First-principles data

The etch step (*O)3SiCl + HCl(g) → (*O)2SiCl2 + *OH (HCl breaking the Si-O back bond) on Cl/α-cristobalite SiO$_{2}$(101) at a coverage of 4.9 nm⁻² (lateral cell size: 1.63 nm²) was studied in r2SCAN+rVV10, where its highest occupied level of the slab (before the step, relative to vacuum) equals -8.57 eV, its lowest unoccupied level of the slab (before the step, relative to vacuum) equals -1.77 eV and its change in the cell's outward dipole (at the transition state, from the surface before the step) equals -0.16 e Å.
The etch step (*Ge)GeBr3 + Cl2(g) → *GeCl + GeBr3Cl(g) (Cl2 breaking the last Ge-Ge back bond; once the site has reacted with 2 Br2) on Ge(100)(2×1) with two Br atoms per dimer (one on each Ge) (lateral cell size: 1.28 nm²) was studied in r2SCAN+rVV10 (remark: includes the strain of a crowded layer; its k-points omit Γ, so the gap may be too wide), where its highest occupied level of the slab (before the step, relative to vacuum) equals -6.27 eV and its lowest unoccupied level of the slab (before the step, relative to vacuum) equals -5.19 eV.